alpha-quartz SiO2, defect pair of nitrogen on the oxygen site and an interstitial lithium atom, M_tot = 1 μ_B at q = -1, M_tot = 0 μ_B at q = -2, metastable state at q = -1 / hybrid DFT (HSE06) (remark: one charge is never the lowest (negative U); the pair isn't bound at some charges; one vibration describes it poorly; such barriers missed their lab check, and real ones can be far lower) / classical electron capture barrier at charge -1 from the configuration coordinate diagram: 1.63 eV
HCHO adsorbed on (0001)-oriented ruthenium after prior adsorption of 1.9 C₅H₅ groups per nm², 1.59 nm² of surface per periodic cell / RPBE//rev-vdW-DF2 (remark: the same calculation in rev-vdW-DF2 missed its lab check on clean surfaces; the clean surface's cell may differ in width) / shift in adsorption energy vs. the clean surface (positive if weaker): 0.13 eV
monoclinic ZrO2 in P21/c, Cl on O's site next to Si on Zr's site, in its lowest form at each charge / hybrid DFT (HSE06) (remark: not checked against measurements) / change in charged-state formation energy at EF = VBM, q = +1, hydrostatic ΔV/V = -1.5%: 65 meV / change in charged-state formation energy at EF = VBM, q = +1, hydrostatic ΔV/V = +1.5%: -86 meV / formation enthalpy change of the defect in charge state +1 with -2% equibiaxial strain in the (001) plane, Fermi energy at the valence-band edge: -471 meV / formation enthalpy change of the defect in charge state +1 with +2% equibiaxial strain in the (001) plane, Fermi energy at the valence-band edge: 169 meV / formation energy change ΔE_form at the VBM for defect charge +1 (uniaxial stress ∥ [100], -1% strain): -33 meV / formation energy change ΔE_form at the VBM for defect charge +1 (uniaxial stress ∥ [100], +1% strain): 35 meV
fluorinated monoclinic HfO2(-111) with 18.3 × 10¹⁴ F atoms/cm², one impact of a neutral 50 eV Kr atom, perpendicular incidence, target point 0.1 Å from the highest Hf, line 0.54 Å from F lying 1.8 Å above the top and 0.10 Å from Hf lying at the top, substrate at 0 K, depth zero at the host's highest atom and negative above it / r²SCAN molecular dynamics (remark: one trajectory, not a mean) / slab KE at t = 1.2 fs: 0.00 eV / slab KE at t = 7.3 fs: 0.00 eV / slab KE at t = 13.4 fs: 0.07 eV / slab KE at t = 19.8 fs: 2.80 eV / slab KE at t = 27.6 fs: 18.13 eV / slab KE at t = 36.5 fs: 16.97 eV
reaction (Cp)* → CHCHCHCHCH* on Si-terminated Mo5Si3(110) / optB88-vdW//rev-vdW-DF2 (remark: the same calculation in rev-vdW-DF2 missed its lab check) / barrier height from the adsorbed reactant to the transition state: 0.67 eV
Ge(100)(2×1)-Cl, one Cl atop each dimer atom, etch step Br(g) → Br (on the site's own Ge), with none of the surface's bonds parted (the first reaction of Br• near the Ge-Ge dimer bond of (*Ge)2(*GeCl)GeCl), simulation cell with a 1.28 nm² cross-section parallel to the surface / rev-vdW-DF2//r²SCAN+rVV10 (remark: r2SCAN+rVV10 missed its lab check on barriers; a barrierless path may exist; another bond may react more easily; its electronic state is in doubt; semilocal DFT tends to lower or remove radicals' barriers; the etchant has already bound at the start; the saddle may be that of another motion; without the halogen atom's spin-orbit coupling) / transition-state energy vs. reactants at infinite separation: -1.15 eV
amorphous HfO2 on amorphous InGaZn4O7, O atom (bonded to 1 Ga at 1.85 Å, 1 Zn at 2.02 Å and 2 In at 2.25 to 2.27 Å; 2.3 Å from the defect's centre; 3.2 Å into the amorphous InGaZn4O7 from the interface) at a Zn vacancy with added H (charge -1; 1.4 Å into the amorphous InGaZn4O7 from the interface) in a stack / PBEsol ΔSCF on HSE06 geometries (remark: atoms' shifts narrowly missed their lab check; one small model of the interface; includes a wider rearrangement of the stack; the passivant doesn't stay bonded at the defect) / O 1s BE shift (reference: mean peak position inside the amorphous InGaZn4O7, defect absent): 0.08 eV / initial-state contribution to the O 1s core-level shift relative to the mean line position inside defect-free amorphous InGaZn4O7: -0.06 eV / O 1s CLS, screening part (ref. mean line inside defect-free a-InGaZn4O7): 0.14 eV
a-InGaZnO (In:Ga:Zn = 2:1:2), O atom (bonded to 1 In, 1 Ga and 2 Zn; 3.54 Å from the defect) at interstitial H (charge -1; as a hydroxyl; nearest metals In at 2.7 Å, Zn at 2.7 Å, Zn at 2.7 Å, Ga at 2.9 Å and Zn at 3.0 Å) / DFT (r2SCAN) (remark: such values missed their lab check; a learned potential made the glass; metals trap two of the electrons, and in HSE06 such forms are almost never as stable as charge +1; includes a lasting rearrangement of the glass) / ¹⁷O NMR quadrupolar coupling parameter C_Q: -2.71 MHz / quadrupole asymmetry parameter η: 0.45
B4C in Cm, no. 8, interstitial potassium atom / DFT (r2SCAN) (remark: may be far off, from a poor partition) / Bader charge of the K atom in charge state +1: 0.60 e / Bader charge of the K atom in charge state 0: 0.60 e
Al(iPr-amd)Cl2 adsorbed on Al/Ni-terminated NiAl(110), iPr-amd: N,N'-diisopropylacetamidinate / optB88-vdW//rev-vdW-DF2 (remark: the same calculation in rev-vdW-DF2 missed its lab check on binding energies) / harmonic Gibbs free energy of adsorption at 10 Pa and 200 °C: 0.25 eV
CH3OH(a) → CH2OH(a) + H(a) on Ir(211) precovered with 1.6 hexafluoroacetylacetonato ligands/nm², 1.82 nm² cell, hfac: hexafluoroacetylacetonate / optB88-vdW//rev-vdW-DF2 (remark: the same calculation in rev-vdW-DF2 missed its lab check on clean surfaces' barriers; the clean surface's cell may differ in width) / change in transition-state energy from the clean surface, with both energies relative to the gas: -0.47 eV
MFM capacitor at V = 0 (film: Pca21 Hf0.5Zr0.5O2 (001), both electrodes: IrO2 (100) with O termination), 8 cation planes thick, ordered alloy, rutile IrO2 strained to fit the film, abrupt single-domain model, polarization counted from cubic fluorite, with 1/2 O removed for each outermost cation at its top interface, polarized toward the top interface, at the interface that the polarization points toward / r²SCAN+rVV10 (remark: not checked against measurements; an electrode reconstructed; the film became distorted at an interface; the film reconstructed here) / distance between the film's outermost cation plane and the first electrode plane: 1.17 angstrom / rumpling of the electrode's first atomic plane: 0.84 angstrom / net charge of the nearer electrode half by Bader partitioning, normalised to interface area: -5.89 e/nm² / average Bader charge of the film's outermost O atoms: -1.17 e / maximum vertical offset Δz of the film's O from its outermost cations (positive toward the electrode): 0.96 angstrom
reactant complex of the gas-phase silylation Cu(iPr-amd) + SiH2Cl2 → Cu(SiHCl2) + HiPr-amd, singlet; HiPr-amd: N,N'-diisopropylacetamidine, iPr-amd: N,N'-diisopropylacetamidinate / ωB97X-D3(BJ) / entropy change from the isolated reactants at 298 K and 1 bar: -170.8 J/(mol K) / r_Cu–H (extra reactant–reactant bond): 1.54 angstrom / Mayer bond order of the additional Cu–H bond between the two reactants: 0.44 / net Hirshfeld charge on the first reactant moiety: 0.09 e
iridium silicide IrSi in Pnma, no. 62, palladium on the iridium site / optB86b-vdW on r²SCAN geometries (remark: not checked against measurements) / heat of solution of palladium (references: bulk Pd and bulk Ir): -0.14 eV
a bilayer of MoSiGeN4 (N-Ge-N-Mo-N-Si-N from the bottom) on MoSiGeN4 (N-Si-N-Mo-N-Ge-N from the bottom) in AbBcBbA CbBaBbC stacking, sites lettered from the bottom, anions in capitals / r²SCAN+rVV10 (remark: not checked against measurements) / VBM at Γ relative to the vacuum level above: -5.182 eV / layer 1 contribution to the VBM (layers counted from the bottom): 50 % / layer 2 contribution to the VBM (layers counted from the bottom): 50 % / EC(K) − E_vac,top: -3.806 eV / layer-resolved CBM weight (layer 1, numbered bottom to top): 50 % / layer-resolved CBM weight (layer 2, numbered bottom to top): 50 %
4H-SiC in P63mc, B on Si's site next to Mg on Si's site, 4H polytype, charge 0, spin 3/2, on the quasi-cubic site of Si and the quasi-cubic site of Si, about C1 symmetry, nucleus: C with 1 B at 1.67 Å, 2 Si at 1.88 to 1.89 Å and 1 Mg at 2.12 Å, with the most spin / hybrid DFT (HSE06) (remark: the ground state is unsure) / isotropic ¹³C hyperfine coupling constant: 19.3 MHz / ¹³C anisotropic hyperfine parameter b (A∥ = a + 2b): 16.9 MHz / net spin within the atom's Voronoi cell: 0.555 electrons / s-orbital spin population in the atom's PAW sphere: 0.018 electrons / net p-electron spin within the atom's projector augmented-wave sphere: 0.301 electrons
C in Fd-3m, Be on C's site next to Mg on C's site, charge -1, spin 1/2, about Cs symmetry, nucleus: Mg with 1 Be at 1.91 Å and 8 C at 1.94 to 2.57 Å, part of the defect, 2.01 Å from the atom with the most spin / DD-PBE0 on HSE06 geometries (remark: the isotropic part lacks core polarization) / isotropic part of the ²⁵Mg hyperfine tensor: 9.85 MHz / anisotropic ²⁵Mg hyperfine coupling constant b (A∥ = a + 2b): -3.62 MHz
ZrN in Fm-3m, in shear on (111) along [-1-12], other stresses relaxed / DFT (r2SCAN) / Zr-N bond length (most elongated bond of this type) under a shear strain of 17.5%: 2.475 angstrom
amorphous In-Ga oxide (In:Ga = 1:1), O atom (bonded to 2 In and 1 Ga; 2.90 Å from the defect) at an O vacancy holding one H (charge -1; as H on metal; the missing O was bonded to 3 In and 1 Ga; nearest metals Ga at 1.7 Å, In at 2.0 Å, In at 2.4 Å, In at 2.7 Å and In at 2.9 Å) / LAK on r²SCAN geometries (remark: such values missed their lab check; a learned potential made the glass; the structure isn't a minimum in HSE06; it may ionize in a larger cell; metals trap two of the electrons, and in HSE06 such forms are almost never as stable as charge +1) / ¹⁷O NMR quadrupolar coupling parameter C_Q: 4.68 MHz
bare hexagonal La2O3(0001) surface, surface O atom (bonded to 3 La, and to Si of the adsorbate; 0.5 Å above the adsorbate-free surface's top heavy atom) beside reacted SiH2Cl2 (split into ClH2Si (on La and O) and Cl (on La)), at a coverage of 0.83/nm² / r²SCAN ΔSCF on r²SCAN+rVV10 geometries (remark: its lab check passed, but had no case like this; other products may be lower; a little less sure, as it converged slowly) / binding energy Eb of the oxygen 1s level with respect to the vacuum level of the surface without adsorbates (calibrated to one measured line): 535.51 eV
the reaction Mo(N(CH3)2)4(g) + 6 SiH2I2(g) → MoSi2(s) + 4 SiHI3(g) + 4 CH3NCH2(g) + 6 H2(g) / rev-vdW-DF2 (remark: this method missed its lab check, putting depositions too far uphill) / reaction energy (electronic): 1.36 eV / Gibbs reaction energy at 200 °C, all gases at 1 bar each: -3.58 eV / Gibbs reaction energy at 300 °C, all gases at 1 bar each: -4.44 eV / Gibbs reaction energy at 400 °C, all gases at 1 bar each: -5.32 eV
gas-phase dissociation TiCl4(py)⁻ → TiCl3(py) + Cl⁻, py: pyridine / ωB97M-V//ωB97X-D3(BJ) (remark: not checked against measurements; far from the other functionals) / reaction energy for dissociation at 0 K: 2.04 eV
La-doped antipolar Pbca HfO2 (La on 12.5% of cation sites, compensating vacancies on 3.12% of O sites) with the dopants filling adjacent cation planes normal to the polar-phase c axis one after another, fully relaxed Hf28La4O62 supercell / DFT-LDA (remark: not checked against measurements) / shortest edge length of the pseudo-cubic unit cell: 5.036 angstrom / bpc (apc ≤ bpc ≤ cpc): 5.091 angstrom / longest cell edge in the pseudocubic setting: 5.191 angstrom
TiAl intermetallic in P4/mmm, no. 123, L1_0 structure, uniaxial strain normal to (001), lateral lattice fixed / DFT (r2SCAN) (remark: run without spin, though a magnetic state lies lower at the highest stress; past the first instability in r2SCAN) / frequency of the softest non-translational phonon mode in a small supercell under 6% tensile strain (negative values denote imaginary modes): -1.25 THz / frequency of the softest non-translational phonon mode in a small supercell under 12% tensile strain (negative values denote imaginary modes): -2.27 THz / frequency of the softest non-translational phonon mode in a small supercell under 18% tensile strain (negative values denote imaginary modes): -1.55 THz / frequency of the softest non-translational phonon mode in a small supercell under 30% tensile strain (negative values denote imaginary modes): -2.06 THz
amorphous gallium zinc oxide with an atomic Ga:Zn ratio of 2:1, Ga atom (bonded to 4 O; 3.46 Å from the defect) at interstitial H (charge +1; as a hydroxyl; nearest metals Ga at 2.3 Å, Zn at 2.6 Å, Zn at 2.6 Å, Ga at 3.0 Å and Zn at 3.3 Å) / DFT (r2SCAN) (remark: not checked against measurements; a learned potential made the glass; without the cell's charged background, about 0.2 eV higher per unit of positive charge; with the core hole its sign may differ) / initial-state contribution to the Ga 1s binding energy shift from the average over Ga atoms in the defect-free film: 0.07 eV / initial-state contribution to the Ga 1s binding energy shift, referenced to the same atom with no defect present: 0.15 eV
V substituted at the Ta position in non-crystalline Ru37Ta37N26, site-averaged / DFT (r2SCAN) (remark: not checked against measurements; a learned potential made the glass; only 2 sites gave a value; sites were chosen for an easy hop of the host's atom) / hopping barrier to a neighbouring vacant Ta site: 1.22 eV
HF_ads on rhodium (100) / optB88-vdW//rev-vdW-DF2 (remark: the same calculation in rev-vdW-DF2 missed its lab check on binding energies) / harmonic Gibbs free energy of adsorption at 10 Pa and 200 °C: 0.65 eV / harmonic Gibbs free energy of adsorption at 10 Pa and 300 °C: 0.83 eV / harmonic Gibbs free energy of adsorption at 10 Pa and 400 °C: 1.00 eV
single Mo adatom on Cu(100) with 0.25 ML Cr substituted into the top layer / DFT (PBEsol) (remark: functionals disagree on its spin; the added element's arrangement is assumed) / energy change on exchange with a surface atom: -0.075 eV
α-Al2O3, interstitial nickel atom, charge +2, spin 1, about S6 symmetry, nucleus: Al with 6 O at 1.81 to 2.08 Å, 2.83 Å from the atom with the most spin, mean of 6 alike / hybrid DFT (HSE06) (remark: the isotropic part lacks core polarization) / a_iso(²⁷Al): -0.97 MHz / b(²⁷Al) = (A∥ − A_iso)/2: 0.77 MHz
a free-standing (111) film of 6 cation layers cut from polar orthorhombic (Pca21) Hf0.5Zr0.5O2, polar axis c, Hf and Zr in alternate planes, with 1 × (OH⁻ added on the positive face and H⁺ added on the negative face), doped with 1 Sr for Hf and 1 O vacancy per 45 Å² cell, dopants in the outermost cation layer at the polarization's positive face / r²SCAN+rVV10 (remark: this method missed its lab check; includes a lasting rearrangement of the host; the doped film is only metastable with the dopants in the middle; includes a rearrangement of a face with the dopants in the middle) / E_seg relative to the middle of the film (negative means favorable): -2.832 eV per Sr
GaN(0001), with three F for every four top Ga atoms, ligand transfer F* + TiCl4 → Cl* + TiFCl3, which hands Cl to a top Ga atom (originally bonded to 3 N and 3 F), 1.40 nm² cell / RPBE//r²SCAN+rVV10 (remark: not checked against measurements; the polar slab has an unscreened field) / ΔEr between separated reactants and separated products, surface in its lowest-lying structure found: -0.56 eV
dissociation of RuH2(PF3)4* into RuH2(PF3)3* and PF3* on the Al-terminated RuAl(100) slab precovered by C2H5 at 4.3 per nm², 1.61 nm² of surface per periodic cell / rev-vdW-DF2 (remark: this method missed its lab check on clean surfaces' barriers; the barrier may be too high, as the path starts above the reactants' lowest state) / transition-state energy referenced to the vapour-phase reactant: 1.01 eV